Simulation summary

crystal, space group, case, method, result
Ba2CuZn intermetallic, P63/mmc, -, r²SCAN, phonon-limited resistivity along the most conductive direction at 300 K 45.60 uOhm cm
yttrium cobalt silicide (YCoSi2), Cmcm, -, PBEsol, phonon-limited resistivity along the most conductive direction at 300 K 15.76 uOhm cm; ratio of the resistivity along the least conductive direction to that along the most conductive 4.62; phonon contribution to the electrical resistivity at 77 K (Ziman formula) 3.36 uOhm cm; phonon-limited (1/ρ)(dρ/dT) at T = 300 K 0.377 % per K; τ_Drude(300 K) 9.5 fs; PBEsol plasma energy 4.63 eV
SmNi2As2, I4/mmm, -, PBEsol, phonon-limited resistivity along the most conductive direction at 300 K 20.08 uOhm cm; ratio of the resistivity along the least conductive direction to that along the most conductive 1.74; phonon contribution to the electrical resistivity at 77 K (Ziman formula) 5.83 uOhm cm; phonon-limited (1/ρ)(dρ/dT) at T = 300 K 0.347 % per K; τ_Drude(300 K) 8.8 fs; PBEsol plasma energy 4.45 eV
niobium vanadium carbide (NbV2C), Cmcm, -, r²SCAN, phonon-limited resistivity along the most conductive direction at 300 K 15.00 uOhm cm
Ti6ON2, P-31m, -, PBEsol, phonon-limited resistivity along the most conductive direction at 300 K 51.72 uOhm cm; ratio of the resistivity along the least conductive direction to that along the most conductive 1.62; phonon contribution to the electrical resistivity at 77 K (Ziman formula) 6.12 uOhm cm; phonon-limited (1/ρ)(dρ/dT) at T = 300 K 0.423 % per K; τ_Drude(300 K) 6.9 fs; PBEsol plasma energy 3.21 eV
Ca2Pd2In intermetallic, C2/c, -, r²SCAN, phonon-limited resistivity along the most conductive direction at 300 K 12.28 uOhm cm
ScGe2, Cmcm, -, r²SCAN, phonon-limited resistivity along the most conductive direction at 300 K 13.58 uOhm cm
hafnium tantalum selenide (HfTaSe), P4/nmm, spin-orbit: if heavy, "the Boltzmann equation for a metal (on r²SCAN's electron-phonon coupling, with PBEsol's spin-orbit correction)", "phonon-limited resistivity along the most conductive direction at 300 K 48.72 uOhm cm; ratio of the resistivity along the least conductive direction to that along the most conductive 8.25; electron transport relaxation time τtr at 300 K (Drude model, r2SCAN, incl. any SOC correction) 6.7 fs; r2SCAN resistivity of a square wire of width 8 nm at 300 K, including any spin-orbit correction 69.4 uOhm cm"
Ti3Ni4Al2 intermetallic, P-3m1, -, r²SCAN, phonon-limited resistivity along the most conductive direction at 300 K 125.03 uOhm cm
zirconium copper silicide (Zr3Cu4Si2), P-62m, -, PBEsol, phonon-limited resistivity along the most conductive direction at 300 K 73.05 uOhm cm; ratio of the resistivity along the least conductive direction to that along the most conductive 1.16; phonon contribution to the electrical resistivity at 77 K (Ziman formula) 11.08 uOhm cm; phonon-limited (1/ρ)(dρ/dT) at T = 300 K 0.374 % per K; τ_Drude(300 K) 14.8 fs; PBEsol plasma energy 2.03 eV
cobalt aluminum germanide (Co2Al2Ge), P-3m1, -, r²SCAN, phonon-limited resistivity along the most conductive direction at 300 K 9.83 uOhm cm
B2 MgAg, Pm-3m, -, r²SCAN, phonon-limited resistivity along the most conductive direction at 300 K 3.73 uOhm cm
copper manganese telluride (Cu2MnTe3), Imm2, -, PBEsol, phonon-limited resistivity along the most conductive direction at 300 K 37.42 uOhm cm; average transport spin polarization P (phonon scattering only) 62 %; unsigned mean current spin polarisation with phonon scattering alone 62 %; highest spin polarisation of the phonon-limited conductivity along any direction 93 %
Nb8AlC4, C2/m, -, r²SCAN, phonon-limited resistivity along the most conductive direction at 300 K 54.56 uOhm cm
Ti3SiN2, P63/mmc, -, PBEsol, phonon-limited resistivity along the most conductive direction at 300 K 42.06 uOhm cm; ratio of the resistivity along the least conductive direction to that along the most conductive 1.27; phonon contribution to the electrical resistivity at 77 K (Ziman formula) 3.05 uOhm cm; phonon-limited (1/ρ)(dρ/dT) at T = 300 K 0.457 % per K; τ_Drude(300 K) 10.9 fs; PBEsol plasma energy 3.14 eV
Ti2InC, P63/mmc, -, PBEsol, phonon-limited resistivity along the most conductive direction at 300 K 8.35 uOhm cm; ratio of the resistivity along the least conductive direction to that along the most conductive 4.71; phonon contribution to the electrical resistivity at 77 K (Ziman formula) 1.01 uOhm cm; phonon-limited (1/ρ)(dρ/dT) at T = 300 K 0.430 % per K; τ_Drude(300 K) 34.4 fs; PBEsol plasma energy 3.55 eV
Ti5Si3C, P63/mcm, -, r²SCAN, phonon-limited resistivity along the most conductive direction at 300 K 37.30 uOhm cm
niobium rhodium silicide (NbRhSi), Pnma, -, r²SCAN, phonon-limited resistivity along the most conductive direction at 300 K 42.47 uOhm cm
titanium lead silicide (Ti2PbSi3), Pmmn, -, PBEsol, phonon-limited resistivity along the most conductive direction at 300 K 32.04 uOhm cm; ratio of the resistivity along the least conductive direction to that along the most conductive 3.07; phonon contribution to the electrical resistivity at 77 K (Ziman formula) 5.07 uOhm cm; phonon-limited (1/ρ)(dρ/dT) at T = 300 K 0.392 % per K; τ_Drude(300 K) 17.0 fs; PBEsol plasma energy 2.61 eV
Zr4CN3, C2/m, -, r²SCAN, "phonon-limited resistivity along the most conductive direction at 300 K 13.27 uOhm cm; ratio of the resistivity along the least conductive direction to that along the most conductive 1.23; phonon contribution to the resistivity at 77 K (Ziman formula, r2SCAN meta-GGA) 1.10 uOhm cm; temperature coefficient of the phonon-limited resistivity at 300 K in r2SCAN 0.450 % per K; τ_Drude (300 K, r2SCAN) 6.7 fs; intraband plasma energy at the r2SCAN level 7.11 eV"
BaCu2Ga intermetallic, P63/mmc, spin-orbit: if heavy, r²SCAN, "phonon-limited resistivity along the most conductive direction at 300 K 18.52 uOhm cm; ratio of the resistivity along the least conductive direction to that along the most conductive 10.93; phonon-limited resistivity at 77 K from the Ziman formula (r2SCAN, including any spin-orbit correction) 5.84 uOhm cm; r2SCAN phonon-limited temperature coefficient of resistivity α at 300 K with any correction for spin-orbit coupling 0.342 % per K; electron transport relaxation time τtr at 300 K (Drude model, r2SCAN, incl. any SOC correction) 7.0 fs; bare plasma frequency from the r2SCAN functional, after any correction for spin-orbit effects 5.12 eV"
Zr4GeN2, Cmcm, -, r²SCAN, phonon-limited resistivity along the most conductive direction at 300 K 37.64 uOhm cm
BaRh2B2, I4/mmm, -, r²SCAN, phonon-limited resistivity along the most conductive direction at 300 K 20.13 uOhm cm
palladium bismuth selenide (Pd5BiSe2), I4/mmm, -, r²SCAN, phonon-limited resistivity along the most conductive direction at 300 K 29.34 uOhm cm
zirconium ruthenium silicide (Zr2RuSi2), C2/m, -, r²SCAN, phonon-limited resistivity along the most conductive direction at 300 K 46.06 uOhm cm
Ti2Mo2C3, C2/m, -, r²SCAN, phonon-limited resistivity along the most conductive direction at 300 K 17.70 uOhm cm
Y3Se2S2, C2/m, -, PBEsol, phonon-limited resistivity along the most conductive direction at 300 K 32.99 uOhm cm; ratio of the resistivity along the least conductive direction to that along the most conductive 1.43; phonon contribution to the electrical resistivity at 77 K (Ziman formula) 6.24 uOhm cm; phonon-limited (1/ρ)(dρ/dT) at T = 300 K 0.363 % per K; τ_Drude(300 K) 11.3 fs; PBEsol plasma energy 3.31 eV
ScMg2Zn intermetallic, I4/mmm, -, PBEsol, phonon-limited resistivity along the most conductive direction at 300 K 16.52 uOhm cm; ratio of the resistivity along the least conductive direction to that along the most conductive 1.02; phonon contribution to the electrical resistivity at 77 K (Ziman formula) 2.45 uOhm cm; phonon-limited (1/ρ)(dρ/dT) at T = 300 K 0.368 % per K; τ_Drude(300 K) 21.3 fs; PBEsol plasma energy 3.71 eV
rock-salt hafnium monocarbide, Fm-3m, -, PBEsol, phonon-limited resistivity along the most conductive direction at 300 K 13.35 uOhm cm; ratio of the resistivity along the least conductive direction to that along the most conductive 1.00; phonon contribution to the electrical resistivity at 77 K (Ziman formula) 1.00 uOhm cm; phonon-limited (1/ρ)(dρ/dT) at T = 300 K 0.513 % per K; τ_Drude(300 K) 29.1 fs; PBEsol plasma energy 3.55 eV
rock-salt niobium monocarbide, -, -, r²SCAN, phonon-limited resistivity along the most conductive direction at 300 K 23.32 uOhm cm
In4AsSe3, I4/mmm, -, r²SCAN, phonon-limited resistivity along the most conductive direction at 300 K 24.57 uOhm cm
Mg3Ag2 intermetallic, I4/mmm, -, r²SCAN, phonon-limited resistivity along the most conductive direction at 300 K 4.25 uOhm cm